First-principles data

CuO (copper(II) oxide) (P6$_3$/mmc) was studied in PBEsol (remark: doubtful), where its density of states within about 0.4 eV of the Fermi level equals 0.945 states/eV per atom.

Within PBEsol, KOs$_2$S$_6$ (Fd$\bar{3}$m) is found to have a density of states within about 0.4 eV of the Fermi level of 0.906 states/eV per atom.

Within r2SCAN, MoZr$_2$TiSi$_8$ (Amm2) (+1.2% shear strain between [100] and [001]) is found to have a density of states within about 0.4 eV of the Fermi level of 0.415 states/eV per atom, an energy relative to the unstrained cell of 0.673 meV/atom and a shear stress of 1.172 GPa.

Ta$_5$P$_6$ (P6$_3$/mcm) was studied in rev-vdW-DF2, where its density of states within about 0.4 eV of the Fermi level equals 0.391 states/eV per atom.

PtNi$_2$GeSi$_2$ (Pmm2) was studied in LDA, where its density of states within about 0.4 eV of the Fermi level equals 0.269 states/eV per atom.

Within PBE+D3(BJ), Hf2SSeTe2 (P3m1) is found to have a density of states within about 0.4 eV of the Fermi level of 0.227 states/eV per atom.

PdNi$_2$ (I4/mmm) (spins alternating (100) planes) was studied in PBE (remark: doubtful), where its density of states within about 0.4 eV of the Fermi level equals 2.044 states/eV per atom.

Within AM05, Fe$_{12}$Pt$_3$Pd (I4/mmm) is found to have a density of states within about 0.4 eV of the Fermi level of 1.169 states/eV per atom, a spin polarisation near the Fermi level of -36.76 % and a largest spin moment on one atom of 2.613 μB.

Pb3PSb (P2) (Pmm2 order) was studied in rSCAN, where its density of states within about 0.4 eV of the Fermi level equals 0.322 states/eV per atom.

Ti7NiSi8 (Cm) (+1.6% biaxial strain in the (100) plane) was studied in WC, where its density of states within about 0.4 eV of the Fermi level equals 0.523 states/eV per atom.

Within PBEsol, CoNi$_3$Ge$_2$Si$_2$ (Pmm2) (-1.2% uniaxial strain along [010]) is found to have a density of states within about 0.4 eV of the Fermi level of 0.379 states/eV per atom, an energy relative to the unstrained cell of 0.332 meV/atom and a uniaxial stress, positive in tension of -0.320 GPa.

Within PBE, Cr$_7$MoN$_8$ (Cm) (remark: doubtful) is found to have a density of states within about 0.4 eV of the Fermi level of 0.625 states/eV per atom.

Mn$_3$S$_4$ (Fd$\bar{3}$m) (+3.6% biaxial strain in the (111) plane) was studied in PBE, where its density of states within about 0.4 eV of the Fermi level equals 0.578 states/eV per atom, its spin polarisation near the Fermi level equals 65.64 % and its largest spin moment on one atom equals 3.830 μB.

Within r²SCAN+rVV10, W$_5$Ge$_3$ (I4/mcm) (remark: doubtful: the average over energy may be far from the value at the Fermi level itself, and can even change the other way) is found to have a density of states within about 0.4 eV of the Fermi level of 0.581 states/eV per atom.

Ta2V3Si (P63/mmc) (+3% biaxial strain in the (0001) plane) was studied in PBE, where its density of states within about 0.4 eV of the Fermi level equals 1.090 states/eV per atom, its energy relative to the unstrained cell equals 21.11 meV/atom and its mean in-plane stress, positive in tension equals 6.663 GPa.

WMo (R-3m) was studied in revTPSS, where its density of states within about 0.4 eV of the Fermi level equals 0.552 states/eV per atom.

La$_2$Ag$_3$Cu$_3$Al$_4$ (Amm2) (+1.6% uniaxial strain along [010]) was studied in PBE, where its density of states within about 0.4 eV of the Fermi level equals 0.459 states/eV per atom, its energy relative to the unstrained cell equals 1.482 meV/atom and its uniaxial stress, positive in tension equals 1.559 GPa.

Within revPBE+D3(BJ), Ag$_5$In$_3$Sn$_4$ (Pmm2) is found to have a density of states within about 0.4 eV of the Fermi level of 0.365 states/eV per atom.

Si$_6$CGe$_5$ (P3m1) was studied in PBEsol, where its density of states within about 0.4 eV of the Fermi level equals 0.083 states/eV per atom.

Al$_2$NCl (P3m1) was studied in r2SCAN (remark: doubtful), where its density of states within about 0.4 eV of the Fermi level equals 0.091 states/eV per atom.

Li$_2$Ni$_3$SbO$_8$ (R$\bar{3}$m) was studied in PBE+U, where its density of states within about 0.4 eV of the Fermi level equals 0.301 states/eV per atom, its spin polarisation near the Fermi level equals 99.99 % and its largest spin moment on one atom equals 1.324 μB.

Within LDA, NiAgAl3 (P3m1) (+2.4% biaxial strain in the (0001) plane) is found to have a density of states within about 0.4 eV of the Fermi level of 0.215 states/eV per atom, an energy relative to the unstrained cell of 14.32 meV/atom and a mean in-plane stress, positive in tension of 6.173 GPa.

Within PBE, Li$_8$IrO$_6$ (P6$_3$cm) (remark: doubtful: the k-mesh, or the interpolation on it, may be too coarse) is found to have a density of states within about 0.4 eV of the Fermi level of 0.071 states/eV per atom.

Within PBEsol, Pd$_3$Co$_5$Si$_8$ (Cm) is found to have a density of states within about 0.4 eV of the Fermi level of 0.345 states/eV per atom.

Within PBE, Hf$_3$SnTe$_8$ (P$\bar{3}$m1) is found to have a density of states within about 0.4 eV of the Fermi level of 0.346 states/eV per atom.

Within PBE+D3(BJ), VSn$_3$S$_8$ (P2/m) is found to have a density of states within about 0.4 eV of the Fermi level of 0.323 states/eV per atom, a spin polarisation near the Fermi level of 49.26 % and a largest spin moment on one atom of 0.770 μB.

Within PBEsol, RbZrFeAs$_2$ (I$\bar{4}$m2) (spins ferromagnetic) is found to have a density of states within about 0.4 eV of the Fermi level of 0.549 states/eV per atom, a spin polarisation near the Fermi level of -80.85 % and a largest spin moment on one atom of 2.727 μB.

Within PBEsol, Fe$_2$Co$_3$Ni$_3$ (Pmc2$_1$) is found to have a density of states within about 0.4 eV of the Fermi level of 0.921 states/eV per atom, a spin polarisation near the Fermi level of -42.55 % and a largest spin moment on one atom of 2.649 μB.

Within PBEsol, orthorhombic dimolybdenum carbide is found to have a density of states within about 0.4 eV of the Fermi level of 0.549 states/eV per atom.

delta3-molybdenum mononitride was studied in TPSS, where its density of states within about 0.4 eV of the Fermi level equals 0.393 states/eV per atom.

Within rev-vdW-DF2, SbB$_2$N$_3$ (P$\bar{6}$m2) (on the lattice of AlB2N3) (remark: doubtful) is found to have a density of states within about 0.4 eV of the Fermi level of 0.251 states/eV per atom.

Within TPSS, Ti$_3$CN$_2$ (C2/m) (Immm order) is found to have a density of states within about 0.4 eV of the Fermi level of 0.346 states/eV per atom.